formula  symmetry  lab value  functional  result
orthorhombic Sb2Se3 (antimony selenide)  Pnma  band gap 1.2 eV (orthorhombic, 0 K, approximate)  HSE06@PBE  computed band-gap energy 1.2 eV
Sr3CdNb2O9  P-3m1  -  LDA  computed lowest direct bandgap 2.910 eV